Calculated properties

PBEsol ΔSCF on r2SCAN+rVV10 geometries run on (-111)-oriented monoclinic HfO2 after surface hydroxylation (2.3 × 10¹⁴ terminal and 2.3 × 10¹⁴ bridging OH groups/cm²), C atom (in C2F3O2; bonded to 2 O and C) of reacted CF3COOH (split into C2F3O2 (on Hf) and H (on O)), coverage 0.76 per nm² (remark: its lab check passed, but had no case like this; other products may be lower; less sure, as electrons probably drifted into a level that the hole pulls down) finished: BE(C 1s) relative to E_vac of the surface prior to adsorption (single-line experimental calibration) = 294.05 eV
ωB97X-D3(BJ) run on product complex of the gas-phase reaction Ti(N(CH3)2)4 + C6H5OH → Ti(OC6H5)(N(CH3)2)3 + HN(CH3)2, singlet; second reactant: a molecular model of a phenolic hydroxyl; surface modeled: an oxidised carbon mask, or a resist finished: Ti–N distance (bond broken in the reaction) = 2.41 angstrom, Ti-N MBO (bond broken on reaction) = 0.29, H–O distance (bond broken in the reaction) = 2.70 angstrom, H-O MBO (bond broken on reaction) = 0.00, r_Ti–O (bond formed during the reaction) = 1.89 angstrom, Mayer bond order of the Ti–O bond formed in the reaction = 0.81
ωB97M(2)//PBE0-D3(BJ) run on gas-phase reaction Pt(CH3)2(CO)2 → Pt(CO)2 + C2H6 (remark: not checked against measurements) finished: reaction enthalpy ΔrH at T = 298 K = 1.0 kJ mol⁻¹
RPBE//rev-vdW-DF2 run on reaction Ti(N(CH3)2)2Cl2* + Al* → Ti(N(CH3)2)2Cl* + AlCl* on Al-terminated γ-TiAl(110) (remark: this method puts whole depositions too far uphill) finished: reaction energy with each species adsorbed separately = -0.95 eV
scalar-relativistic CCSD(T) run on two-atom system of uncharged Tc and La in free space, lowest electronic state found, relative to the separate atoms (remark: not checked against measurements) finished: interaction energy at a separation of 0.9 Å = 412.7 eV, interaction energy at a separation of 1 Å = 258.7 eV, interaction energy at a separation of 1.1 Å = 160.3 eV, interaction energy at a separation of 1.2 Å = 98.19 eV, interaction energy at a separation of 1.3 Å = 59.22 eV, interaction energy at a separation of 1.4 Å = 34.69 eV
rev-vdW-DF2 run on substitutional Hf at a lattice site 4.0 Å below the stepped Mo(321) surface finished: height h of Hf above the top atoms of the bare surface = -3.99 angstrom, off-centre displacement of the hafnium atom = 0.02 angstrom, r(Hf–nearest Mo) = 2.76 angstrom, Hf Bader charge = 1.01 e, maximum displacement of the host atoms = 0.09 angstrom
LAK on r2SCAN geometries run on amorphous Ga2O3, O atom (bonded to 3 Ga; 2.68 Å from the defect) at interstitial H (charge -1; as a hydroxyl; nearest metals Ga at 2.4 Å, Ga at 2.5 Å, Ga at 2.5 Å, Ga at 2.6 Å and Ga at 2.7 Å) (remark: such values missed their lab check; a learned potential made the glass; metals trap two of the electrons, and in HSE06 such forms are almost never as stable as charge +1; includes a lasting rearrangement of the glass) finished: ¹⁷O quadrupolar coupling constant C_Q = 5.06 MHz
DFT-r2SCAN run on beta-Si3N4, Mn interstitial finished: net atomic charge of Mn from Bader analysis, defect charge state +2 = 1.39 e, net atomic charge of Mn from Bader analysis, defect charge state +1 = 0.88 e, net atomic charge of Mn from Bader analysis, defect charge state 0 = 0.52 e, net atomic charge of Mn from Bader analysis, defect charge state -2 = 0.19 e, net atomic charge of Mn from Bader analysis, defect charge state -3 = 0.22 e, net atomic charge of Mn from Bader analysis, defect charge state -4 = -0.27 e
transition-state theory on r2SCAN+rVV10 run on clean TiN(100) surface, bis(cyclopentadienyl)ruthenium adsorbed on a full inhibitor layer of bis(dimethylamino)dimethylsilane (bound by SiMe2(NMe2)2 → SiC4H12N* + C2H6N*; 1.1 per nm²), less one molecule per cell,, 1.78 nm² cell (remark: not checked against measurements; with estimated vibrations) finished: Ea(molecular desorption, 250 °C) in the Arrhenius rate law = 0.73 eV, log10 of the attempt frequency for molecular desorption in s⁻¹ at 250 °C = 16.3, log10(k_des/s⁻¹) for molecular desorption at 150 °C = 7.6, log10(k_des/s⁻¹) for molecular desorption at 250 °C = 9.3, log10(k_des/s⁻¹) for molecular desorption at 350 °C = 10.4
B2GP-PLYP-D3(BJ)//ωB97X-D3(BJ) run on SnF2 + Cl⁻ channel of DEA to gaseous SnF2Cl (remark: not checked against measurements) finished: 0 K thermochemical limit for the reaction = -2.05 eV
r2SCAN+rVV10 run on hydroxylated α-Al2O3(0001) surface with 15.3 bridging OH groups per nm², gain peak (mostly the bend of OH bonded to two Al and Hf) in the infrared difference spectrum (after less before, reacting groups only, field normal to the surface, 20 cm-1 line width) of the step O-H* + Hf(MeCp)2Me(OMe) → O-Hf(MeCp)2(OMe)* + CH4, 1.4 nm² cell (remark: such values missed their lab check in r2SCAN+rVV10; the product may have lower forms) finished: harmonic normal-mode frequency = 1085 cm-1
a collision-limit estimate on PBE0-D3(BJ) run on gas-phase reaction LaCl2(NHtBu) → LaCl2 + NHtBu (remark: not checked against measurements) finished: upper bound on log10(k∞/s⁻¹) at 200 °C = -23.4, upper bound on log10(k∞/s⁻¹) at 300 °C = -15.9, upper bound on log10(k∞/s⁻¹) at 400 °C = -10.7
transition-state theory on r2SCAN+rVV10 run on bare Cu(111) surface, HfCl4 adsorbed on a full inhibitor layer of acetylacetone (enol) (bound by Hacac → C5H7O2* + ½ H2; 2.7 per nm²), less one molecule per cell,, 1.48 nm² cell, gas at 10 Pa (remark: not checked against measurements; its electronic state is in doubt; the inhibitors move aside, over an unknown barrier; with estimated vibrations) finished: common logarithm of the fraction of sites occupied by the intact molecule at equilibrium at 250 °C, disregarding reactions = 0.0
scalar-relativistic r2SCAN run on two-atom system of uncharged H and Li in free space, lowest electronic state found, the interaction energy over the bare nuclei's repulsion (remark: not checked against measurements) finished: screening function Φ(R = 0.05 Å) = 0.801, screening function Φ(R = 0.07 Å) = 0.732, screening function Φ(R = 0.1 Å) = 0.641, screening function Φ(R = 0.125 Å) = 0.578, screening function Φ(R = 0.15 Å) = 0.523, screening function Φ(R = 0.2 Å) = 0.438
HSE06 on r2SCAN geometries run on amorphous In-Ga mixed oxide with a molar In-to-Ga ratio of 1:5, O atom (bonded to 3 Ga; 3.45 Å from the defect) at interstitial H (charge -1; as H on metal; nearest metals Ga at 1.6 Å, Ga at 2.6 Å, Ga at 3.1 Å, Ga at 3.2 Å and Ga at 3.3 Å) (remark: such values missed their lab check; a learned potential made the glass; usually not the lowest form at this charge) finished: ¹⁷O quadrupolar coupling constant C_Q = 5.52 MHz
a mean-field microkinetic model on optB88-vdW//rev-vdW-DF2 (worse than guessing on published processes) run on WF6/SiH3N(CH3)2 thermal ALD of WSi2 (WF6 dosed first) on Si-terminated t-WSi2(112) (t = tetragonal), doses: 10 Pa for 2 s then 100 Pa for 10 s, with 5 s purges (remark: this model missed its lab check; some by-products' volatility is assumed; saturation is unsure, as dense layers rebuild the surface; self-limited growth, with solid C favoured; the amount may depend on the film's assumed reach) finished: net per-cycle Si growth at 400 °C = 25 atoms/nm², net per-cycle W growth at 400 °C = 12 atoms/nm²